PBE gives the AlPO4(001) surface (P2_1) (d_slab = 4.5 Å) a surface energy γ of 0.43 J/m².
optB88-vdW gives the (100) surface of In2SbAs (P-4m2) (6.8 Å film) (remark: doubtful: it includes the strain energy of another functional's geometry) a surface energy γ of 0.55 J/m².
PET-OMAD-S (machine-learned potential) predicts that the (110) surface of γ-CuI (F-43m) (14.7 Å film) has a surface energy γ of 0.16 J/m².
WC gives the InBP2(11-20) surface (P3m1) (d_slab = 5.5 Å) (remark: doubtful: it includes the strain energy of another functional's geometry) a surface energy γ of 0.35 J/m².
LDA gives the (100) surface of HfTiN (Cmmm) (13.9 Å film) (remark: doubtful: it includes the strain energy of another functional's geometry) a surface energy γ of 2.60 J/m².
PBE gives the MgKAs(11-20) surface (P6_3mc) (d_slab = 8.9 Å) (remark: doubtful: it includes the strain energy of another functional's geometry) a surface energy γ of 0.34 J/m².
r²SCAN gives the (100) surface of TiSiO4 (C2/m) (13.3 Å film) a surface energy γ of 1.08 J/m².
r²SCAN+SOC predicts that the (10-10) surface of wurtzite InAs (P63mc) (18.7 Å film) (remark: doubtful: it includes the strain energy of another functional's geometry) has a surface energy γ of 0.50 J/m². Measurements on InAs (F-43m) find a surface energy of 0.43 J/m² (single crystal, (110) face, indentation).
PBE predicts that the (11-20) surface of Al5PAs3Sb (R3m) (6.1 Å film) has a surface energy γ of 0.68 J/m².
PBE gives the Al3GaN4(100) surface (Pmn2_1) (d_slab = 7.8 Å) (remark: doubtful: it includes the strain energy of another functional's geometry) a surface energy γ of 2.14 J/m².
revPBE gives the (001) surface of Hf2NbN3 (Immm) (4.7 Å film) (remark: doubtful: it includes the strain energy of another functional's geometry) a surface energy γ of 2.59 J/m².
WC gives the rock salt SnAs(001) surface (d_slab = 11.4 Å) (remark: doubtful) a surface energy γ of 0.55 J/m².